{"formula": "alpha-quartz SiO2", "sg": "P3_221, no. 154", "case": "O-site N next to F at an interstitial site, spin state with total moment 1 μB for defect charge -1 and 0 μB for defect charge -2", "xc": "HISS", "remark": "it has rearranged away from the named sites; the pair isn't bound at some charges", "ΔQ in the one-dimensional configuration coordinate diagram (-1/-2) [amu^½ Å]": 12.40, "maximum atomic displacement between charge states -1 and -2 [Å]": 2.09}
{"formula": "HfSiO4", "sg": "I4_1/amd, no. 141", "case": "Hf-site La, spin state with total moment 1 μB for defect charge 0 and 0 μB for defect charge -1", "xc": "r²SCAN", "remark": "less sure for a partly filled level", "ΔQ in the one-dimensional configuration coordinate diagram (0/-1) [amu^½ Å]": 0.54, "maximum atomic displacement between charge states 0 and -1 [Å]": 0.01}
{"formula": "diamond (C)", "case": "Mg–vacancy pair, spin state with total moment 3 μB for defect charge -1 and 2 μB for defect charge -2", "xc": "HISS", "remark": "the spin is unsure", "ΔQ in the one-dimensional configuration coordinate diagram (-1/-2) [amu^½ Å]": 1.02, "maximum atomic displacement between charge states -1 and -2 [Å]": 0.18}
{"formula": "tetragonal GeO2", "case": "Ge-site Co, total spin moment of 2 μB in the -1 charge state and 3 μB in the -2 charge state, with a metastable structure in the -1 charge state", "xc": "r²SCAN", "remark": "a lower electronic state was found", "ΔQ in the one-dimensional configuration coordinate diagram (-1/-2) [amu^½ Å]": 1.15, "maximum atomic displacement between charge states -1 and -2 [Å]": 0.11}
{"formula": "hexagonal La2O3", "sg": "P-3m1, no. 164", "case": "La-site C, total spin moment of 0 μB in the -1 charge state and 1 μB in the -2 charge state, with a metastable structure in the -1 charge state", "xc": "DD-r²SCAN", "remark": "it has rearranged away from the named sites; one charge is never the lowest (negative U); the same atoms are lower as another defect", "ΔQ in the one-dimensional configuration coordinate diagram (-1/-2) [amu^½ Å]": 3.15, "maximum atomic displacement between charge states -1 and -2 [Å]": 0.28}
{"formula": "Mo vacancy near the interface of hexagonal BN on monolayer MoS2", "case": "monolayer MoS2 side of interface 2, 3.1 Å in, site with 6 S neighbours", "xc": "HSE06+D3(BJ)", "remark": "one site in one model; includes a wider rearrangement of the stack; the carrier is trapped on other atoms nearby; not converged with the cell's size; a broken-symmetry spin state; this method missed its lab check", "ΔQ = (Σ mi ΔR_i²)^½ between charge states -1 and -2 [amu^½ Å]": 1.8}
{"formula": "monoclinic HfO2", "case": "Hf-site Sn next to Li at an interstitial site, spin state with total moment 0 μB for defect charge +1 and 1 μB for defect charge 0", "xc": "HISS", "remark": "one charge is never the lowest (negative U)", "ΔQ in the one-dimensional configuration coordinate diagram (+1/0) [amu^½ Å]": 2.51, "maximum atomic displacement between charge states +1 and 0 [Å]": 0.29}
{"formula": "wurtzite ZnO", "sg": "P63mc", "case": "Pt on Zn's site, net spin 0 μB at charge 0 and 1 μB at charge -1, in a metastable form at charge 0", "xc": "r²SCAN", "remark": "one charge would lose its carrier to a band", "ΔQ in the one-dimensional configuration coordinate diagram (0/-1) [amu^½ Å]": 3.18, "maximum atomic displacement between charge states 0 and -1 [Å]": 0.21}